DFT results

Crystal & Space group & Theory & Remark & Heat of formation [eV atom⁻¹] \\
\hline
orthorhombic Fe$_4$Co$_6$MnPdNi$_4$ & Fmmm, orthorhombic & AM05 & doubtful: it includes the strain energy of another functional's geometry & 0.02 \\
rhombohedral Ba$_2$ScTaS$_6$ & R$\bar{3}$, rhombohedral & WC & doubtful: it includes the strain energy of another functional's geometry & -1.87 \\
GeBiSbTe4 & R3m & PET-OMat-S (machine-learned potential) & doubtful: it includes the strain energy of another functional's geometry & -0.14 \\
orthorhombic SrCaSn & Pnma, orthorhombic & PET-OMat-S (machine-learned potential) & - & -0.68 \\
rhombohedral LiGeSi & R3m, rhombohedral & r²SCAN+D3(BJ)-ATM & doubtful: it includes the strain energy of another functional's geometry & -0.06 \\
monoclinic LiGeSiN$_3$ & Cm, monoclinic & GGA-PBE & - & -0.73 \\
monoclinic TaWS$_4$ & Cm, monoclinic & DFT-LDA & doubtful: it includes the strain energy of another functional's geometry & -1.13 \\
orthorhombic In$_2$GaAsSb$_2$ & Imm2, orthorhombic & PET-OMat-S (machine-learned potential) & - & -0.14 \\
orthorhombic PtPdSi$_2$ & Pmc2$_1$, orthorhombic & SevenNet-0 (machine-learned potential) & - & -0.60 \\
TiVCo2Si2 & P21/m & GGA-PBE & - & -0.70 \\
rhombohedral Li$_4$Cu$_2$AgAl & R$\bar{3}$m, rhombohedral & GGA-PBE & doubtful: it includes the strain energy of another functional's geometry & -0.08 \\
triclinic ZrGeSi$_2$N$_4$O$_2$ & P1, triclinic & DFT-LDA & - & -1.70 \\
trigonal MgZnO$_2$ & P3m1, trigonal & SevenNet-l3i5 (machine-learned potential) & - & -2.04 \\
hexagonal Li$_2$Pt & P6/mmm, hexagonal & PET-MAD-S 1.6 (machine-learned potential) & - & -0.56 \\
MgCd4Zn3O8 & Pm & r²SCAN & - & -1.57 \\
rhombohedral RbLaCl$_4$ & R$\bar{3}$m, rhombohedral & GGA-PBE & - & -2.30 \\